monoclinic HfO2 [P21/c], C on O's site next to Ca on Hf's site, charge -1, spin 1/2, on the O site with 3 Hf at a mean 2.08 Å, about C1 symmetry, nucleus: O with 3 Hf at 2.05 to 2.09 Å, 2.76 Å from the atom with the most spin; PBEsol on HSE06 geometries; isotropic ¹⁷O hyperfine coupling a: -10.6 MHz; axial ¹⁷O hyperfine coupling b (A∥ = a + 2b): -5.09 MHz; net spin on the atom (in its Voronoi cell): 0.034 electrons